Calculated properties

hafnia (space group Pca2₁, No. 29), C-on-O substitution, charge +3, spin 1/2, on the O site with 4 Hf at a mean 2.18 Å, about C1 symmetry, nucleus: Hf with 6 O at 2.02 to 2.32 Å and 1 C at 2.25 Å, 2.25 Å from the atom with the most spin
functional: r2SCAN on HSE06 geometries
remark: the electron may be partly the host's own; the isotropic part lacks core polarization
A_iso(¹⁷⁷Hf): 49.2 MHz
axial hyperfine constant b of hafnium-177 with A∥ = a + 2b: 10.5 MHz